orthorhombic Ge₉Te (Cmc2₁) by rev-vdW-DF2 => interlayer slip barrier per unit area 2.40 meV Å⁻², barrier height for layer gliding (at the higher-barrier gap where there are two) 2.40 meV Å⁻²